{"formula": "transition state in the aqueous cleavage of the Ge-O bond of Ge(OH)3-OSiH3 (a cluster model of SiGe's oxide) by water", "case": "no further explicit waters, etchant at 1 mol/L, direct path with no adduct; at this point: Ge-O forms, Ge-O breaks and H transfer", "xc": "ωB97M-V/SMD//B3LYP-D4", "WBI of the Ge–O bond to the leaving group": 0.35, "IAO charge on the central Ge atom [e]": 1.76, "IAO charge on the leaving O [e]": -0.95, "Wiberg index for the partially formed Ge-O bond": 0.51}